DFT results

PET-OMat-S (machine-learned potential) run on Al12 Mo2 Nb1 Ta1 in Pmmm, #47, -3% (001) biaxial strain finished: E_strain = 26.15 meV per atom, mean in-plane stress (negative in compression) = -9.379 GPa
GGA-PBEsol run on Ge1 Mn6 Pb1 in P-6m2, #187 finished: E_f = 0.23 eV/atom
r²SCAN run on GeSi6C7 in R3m finished: electron band mass = 0.41 mₑ
GGA-PBE run on Cd1 Mg1 O6 Sn2 in R3, #146 finished: E_f = -1.72 eV/atom
HSE06@PBE run on Au2 Cs1 I3 in Cmcm, #63 finished: calculated Eg^dir = 2.371 eV
REBO (force field) run on Mo1 S2, ultrathin sheet, uniaxial strain εxx = +1%, x ∥ shortest lattice vector finished: lowest zone-center optical phonon frequency (negative if imaginary) = 282.1 1/cm
MACE-MPA-0 (machine-learned potential) run on Al3 As1 Ga2 N4 in Imm2, #44 finished: lowest zone-center optical phonon frequency (negative if imaginary) = 87.09 1/cm
GGA-PBEsol run on Nb1 Si6 W2 in C222, #21, +2% [100] uniaxial strain finished: DOS within ~0.2 eV of EF = 0.245 states/eV per atom, E_strain = 6.145 meV per atom, uniaxial tensile stress (negative in compression) = 7.082 GPa
GGA-PBEsol run on Ba2 O6 Ti1 Zr1 in Pmm2, #25, Pm starting geometry finished: E_f = -3.28 eV/atom
PET-OMAD-S (machine-learned potential) run on I1 Na1 in I41/amd, #141 (remark: doubtful: it includes the strain energy of another functional's geometry) finished: energy difference ΔE vs. the rock salt (B1) structure = 130.0 meV per atom
PBE0@PBE run on K1 La1 Te2 in R-3m, #166, -3% [1-100] uniaxial strain, lateral dimensions fixed finished: calculated Eg = 2.64 eV
GGA-PBEsol run on 51R-SiC in R3m, +1% biaxial strain in the (0001) plane finished: mh* (harmonic average over directions) = 0.533 mₑ, E_strain = 3.719 meV per atom, mean in-plane stress (negative in compression) = 5.722 GPa [lab value: unstrained SiC (phase not stated): hole mass 1 m_e]
GLLB-SC run on Pb1 S1 Se1 Sn1 in Pm, #6, under biaxial strain of -3% in the (001) plane, other dimensions fixed finished: calculated Eg^dir = 1.169 eV
HSE run on O2 Sn1 Zn1 in P4mm, #99, 4 GPa finished: calculated Eg = 1.54 eV
GGA-PBE run on N2 Nb1 Zr1 in P4/mmm, #123, -1% [110] uniaxial strain (remark: without LO-TO splitting) finished: highest optical phonon frequency at Γ = 534 1/cm
WC run on Na1 Rb1 Se1 in Cmcm, #63 finished: E_f = -1.03 eV/atom